At the DFT (PBEsol) level, CoAg4Al3 (space group R3m) (spins alternating (0001) planes) shows a density of states within about 0.4 eV of the Fermi energy of 0.430 states/eV per atom, a maximum spin magnetic moment on a single atom of 0.599 Bohr magnetons and an E − E(FM start) of 14.65 meV per Co atom. According to r2SCAN meta-GGA, Co3Si (space group Pm-3m, no. 221) (FM state) has a density of states within about 0.4 eV of the Fermi energy of 0.859 states/eV per atom, a spin polarization P close to the Fermi level of -49.87 % and a maximum spin magnetic moment on a single atom of 1.580 Bohr magnetons. According to rMS-RPBEl, Pd3Au2Al (space group Cmmm, no. 65) has a density of states within about 0.4 eV of the Fermi energy of 0.305 states/eV per atom. According to LDA+SOC, In2AlAs3 (space group Cmcm, no. 63) (lattice fixed to that of In2AlSb3) has a density of states within about 0.4 eV of the Fermi energy of 0.529 states/eV per atom. According to SG4, ordered TaSe0.25S2.75 (space group Pm, no. 6) (biaxially strained by +2% in the (010) plane) has a density of states within about 0.4 eV of the Fermi energy of 0.211 states/eV per atom. At the r2SCAN meta-GGA level, ThSi2-type YSi2 shows a density of states within about 0.4 eV of the Fermi energy of 0.397 states/eV per atom. At the rSCAN level, TaSe2 (space group P21/c, no. 14) shows a density of states within about 0.4 eV of the Fermi energy of 0.375 states/eV per atom. According to LAK, IrCo3Si8 (space group Cmmm) has a density of states within about 0.4 eV of the Fermi energy of 0.310 states/eV per atom. At the r2SCAN meta-GGA level, Au8Ag3 (space group C2/m) shows a density of states within about 0.4 eV of the Fermi energy of 0.253 states/eV per atom. At the DFT (PBEsol) level, Nb8Ni3Au (space group C2/m, no. 12) shows a density of states within about 0.4 eV of the Fermi energy of 0.780 states/eV per atom, a Voigt–Reuss–Hill shear modulus of 72.20 GPa, a Young's modulus E in the Hill approximation of 193.0 GPa, a Poisson's ratio (Hill) of 0.337, a longitudinal acoustic velocity (polycrystalline average) of 5.444 km s⁻¹ and an isotropic aggregate V_S of 2.701 km s⁻¹. At the HSE06 hybrid DFT level, TiFe6Ge4Si2 (space group P6/mmm, no. 191) (remark: doubtful: the run may have ended in a false, metastable or unconverged electronic or spin state) shows a density of states within about 0.4 eV of the Fermi energy of 0.323 states/eV per atom and a maximum spin magnetic moment on a single atom of 2.673 Bohr magnetons. At the N12 level, SrLaO4 (space group C2/m, no. 12) (ordered, space group C2/m, 54% unlike pairs) shows a density of states within about 0.4 eV of the Fermi energy of 0.981 states/eV per atom. At the HSE06 hybrid DFT level, In7Zn5 (space group Pmm2, no. 25) (remark: doubtful) shows a density of states within about 0.4 eV of the Fermi energy of 0.352 states/eV per atom. At the r²SCAN+D3(BJ) level, VW3S4Se4 (space group Imm2, no. 44) shows a density of states within about 0.4 eV of the Fermi energy of 0.274 states/eV per atom. At the SOGGA11 level, Ruddlesden–Popper Sr3V2O7 shows a density of states within about 0.4 eV of the Fermi energy of 0.338 states/eV per atom, a spin polarization P close to the Fermi level of 3.07 % and a maximum spin magnetic moment on a single atom of 0.076 Bohr magnetons. According to DFT (PBEsol), Fe9O10 (space group P-1) (remark: not the ground state) has a density of states within about 0.4 eV of the Fermi energy of 0.715 states/eV per atom, a spin polarization P close to the Fermi level of -54.09 % and a maximum spin magnetic moment on a single atom of 3.619 Bohr magnetons.